DFT results

CaGeO (P4/nmm) was studied in SCAN, where its volume equals 16.5 Å³ per atom.
Within GGA-PBEsol, AgMgCo2Hf8 (I4/mmm) is found to have a volume of 18.8 Å³ per atom.
Within r²SCAN, Y2BaSi6 (R-3m) is found to have a volume of 21.0 Å³ per atom.
MgZn2WO6 (R3) was studied in GGA-PBEsol, where its volume equals 10.6 Å³ per atom.
ordered Ga0.25In0.75P0.75Sb0.25 (Cm) was studied in r²SCANh, where its volume equals 26.2 Å³ per atom.
ScYK2Te4 (P2/m) was studied in r²SCAN, where its volume equals 34.2 Å³ per atom.
Pt2Sc3 (P-3m1) was studied in rev-vdW-DF2, where its volume equals 20.2 Å³ per atom.
Within HISS, VTi5C3N3 (P3m1) is found to have a volume of 9.3 Å³ per atom.